Simulation summary

Compound, Symmetry, Method, Gravimetric capacity when filled with Li [mAh/g]
Y2V3O9, P21, r2SCAN+U, 28